- InP (F-43m, #216), C on In's site at the P core of the 90° Shockley partial, Burgers vector 1/6⟨112⟩, line along ⟨110⟩, glide plane (111), core structure: glide set, with the double-period reconstruction, one defect per 16.7 Å of line: HSE06 on r²SCAN geometries (remark: the same calculation in r2SCAN missed its lab check in Si) binding energy to the dislocation (positive if they attract, Fermi level at mid-gap, charge 0 at the core and +1 in the bulk) 0.84 eV, binding energy to the dislocation (positive if they attract, charge +1) 0.66 eV, binding energy to the dislocation (positive if they attract, charge 0) 1.23 eV, binding energy to the dislocation (positive if they attract, charge -1) 1.77 eV
- a-GaZnO (Ga:Zn = 1:5), O atom (bonded to 1 Ga and 3 Zn; 2.81 Å from the defect) at an O vacancy holding one H (charge +1; as H on metal; the missing O was bonded to 1 Ga and 2 Zn; nearest metals Ga at 1.7 Å, Zn at 1.9 Å, Zn at 2.1 Å, Ga at 3.2 Å and Zn at 3.2 Å): r²SCAN (remark: such values missed their lab check; a learned potential made the glass) quadrupole coupling C_Q of ¹⁷O -3.02 MHz, field-gradient asymmetry η 0.43
- adsorbed BCl3 on α-quartz SiO2(0001) carrying 9.7 F per square nanometre, associative (non-dissociative) adsorption at 0.70 nm⁻²: r²SCAN+rVV10 deformation energy of the surface 0.01 eV, deformation energy of the adsorbate 0.00 eV, interaction energy of the deformed adsorbate and surface -0.30 eV, nonlocal dispersion term of the adsorption energy -0.19 eV, zero-point energy change on adsorption 0.01 eV, highest harmonic wavenumber of the adsorbate 955 cm-1
- gaseous HfCp(OMe)2, name: (cyclopentadienyl)dimethoxohafnium: binary-encounter-Bethe (BEB) theory on G0W0 levels//ωB97X-D3(BJ) (remark: not checked against measurements) total electron-impact ionization cross section at 50 eV 26.1 Å², total electron-impact ionization cross section at 70 eV 27.4 Å², total electron-impact ionization cross section at 100 eV 26.7 Å², total electron-impact ionization cross section at 200 eV 21.2 Å², total electron-impact ionization cross section at 500 eV 12.5 Å², total electron-impact ionization cross section at 1000 eV 7.57 Å²
- 2H-MoSe2, Ir substitutional on Mo: r²SCAN+rVV10 (remark: this charge state isn't settled) Bader charge of the Ir atom (defect charge +2) 0.05 e, Bader charge of the Ir atom (defect charge -2) -0.01 e
- clean Ru(0001), N atom (bonded to C and W, and to 2 Ru of the surface) of intact adsorbed W(NtBu)2(NMe2)2, surface concentration Γ = 0.63 nm⁻²: r²SCAN+rVV10 (remark: partly dissociated, with a bond stretched by over 18%; at best metastable, as a reacted form is lower) bond length N-C 1.50 Å, bond length N-W 2.08 Å, shortest bond length N-Ru (to the surface) 2.15 Å, longest bond length N-Ru (to the surface) 2.28 Å, height above the adsorbate-free surface's top heavy atom 1.9 Å
- 2H-WSe2, O-Nb pair (O_{Se}–Nb_{W}), 2H polytype, at the measured lattice, charge -1, Cs symmetry, local vibrational mode: the 4th highest of 5, mostly of atoms other than the defect's O: r²SCAN (remark: may lie within the host's longitudinal optical band) harmonic wavenumber 321 cm-1
- Ti (P63/mmc, #194), diffusion of interstitial Ni: PBEsol on r²SCAN geometries (remark: not checked against measurements; activation energies built on it missed their lab check) migration barrier (along [001]) 0.11 eV
- the aqueous cleavage of the Sc-O bond of ScCl2(H2O)-OSc(OH)2(H2O) (a cluster model of Sc2O3) by H2O2 (keeping its O-O bond), 3 further explicit waters, etchant at 1 mol/L, a path on which the metal first binds the new group: r²SCAN-D4/SMD//B3LYP-D4 (remark: this method missed its lab check; the change with temperature is unreliable; the metal has fewer neighbors than in many solids, so may react far more easily than its film; the metal may hold too few waters; ωB97M-V's barriers on metals are below measured ones; forms with a further bridge, which can be much lower, were left out) log10 of the Eyring rate per bond in s⁻¹ (80 °C, 1 mol/L of etchant) 6.2
- missing Si atom close to the Al2O3/Si(001) heterointerface, at a depth of 4.6 Å in the Si from interface 1, between its upper (001) surface and Al2O3, site bound to 4 Si: r²SCAN (remark: one site in one model; one charge is only metastable; a nearby site is lower; a lower state of another sort isn't counted; not converged with the cell's size; the same calculation in HSE06 missed its lab check) transition level above valence band of Si (+2/+1) -0.34 eV
- SiH2Cl2 adsorbed on fluorinated hexagonal La2O3(0001) with 15.0 F per nm², associative (non-dissociative) adsorption at 0.83 nm⁻²: ωB97M-V//r²SCAN+rVV10 (remark: not checked against measurements; one of several forms of this termination; the surface is metastable, as it has a lower form) adsorption energy (negative if bound) -0.63 eV
- gaseous VCl3(OtBu), name: (tert-butoxo)trichlorovanadium: ωB97M-V//ωB97X-D3(BJ) V 3d share of the orbital emptied by vertical ionization 68 %, Cl 3p share of the orbital emptied by vertical ionization 23 %, share of the orbital emptied by vertical ionization that lies outside the free atoms' occupied shells 4 %, root-mean-square radius of the orbital emptied by vertical ionization 1.4 Å
- a-Al2O3/ML-MoS2, Al atom (bonded to 3 O at 1.68 to 1.81 Å and 1 S at 2.41 Å; bonded to the added S; 2.0 Å into the amorphous Al2O3 from the interface) at S on O's site (charge +2; 0.6 Å into the amorphous Al2O3 from the interface) in a stack: PBEsol ΔSCF on HSE06+D3(BJ) geometries (remark: atoms' shifts narrowly missed their lab check; one small model of the interface; includes a wider rearrangement of the stack; atoms move off their sites; the frozen core made Al's shifts 12% off in test molecules) core-level Al 2p binding-energy shift (relative to the same atom without the defect) 0.89 eV, initial-state part of the Al 2p shift (relative to the same atom without the defect) 1.31 eV, final-state (screening) part of the Al 2p shift (relative to the same atom without the defect) -0.42 eV
- Co(acac)2 adsorbed on Si-terminated CoSi2(111) precovered with 8.1 H per nm², 1.49 nm² cell, acac: acetylacetonate: rev-vdW-DF2 (remark: the layer has a lower arrangement that the search missed) shortest bond from adsorbate Co to surface Si 2.31 Å, shortest bond from adsorbate Co to surface Co 2.60 Å, shortest bond from adsorbate C to surface Co 2.11 Å, shortest bond from adsorbate O to surface Si 1.73 Å, shortest bond from adsorbate C to surface Si 1.99 Å, longest C-C bond length within the adsorbate 1.52 Å
- Ir(C2H4)2(acac)/purge/NH3/purge cycle for thermal ALD of Ir on Ir(111), doses: 10 Pa for 2 s then 100 Pa for 10 s, with 5 s purges, acac: acetylacetonate: a mean-field microkinetic model on rev-vdW-DF2 (worse than guessing on published processes) (remark: this model missed its lab check; the model has no sink for the precursor's carbon, so any that stays limits growth; self-limited growth, with solid C favoured) net Ir growth per cycle (300 °C) 1.0 atoms/nm²
- ferroelectric o-phase (Pca21) HfO2 (001) layer between two grounded W (110) contacts, 8 cation planes thick, bcc W strained to fit the film, abrupt single-domain model, polarization counted from cubic fluorite, with 1 O added for each outermost cation at its top interface, polarized away from the top interface: LDA on r²SCAN+rVV10 geometries (remark: not checked against measurements) out-of-plane electric field in the film (negative if it opposes the polarization) 1.1 MV/cm